## Sc5Rh6Al (Immm)
r²SCAN results
bulk modulus K: 159 GPa

## Mg2Ir3PtSn4 intermetallic (No. 115)
r²SCAN results
bulk modulus K: 121 GPa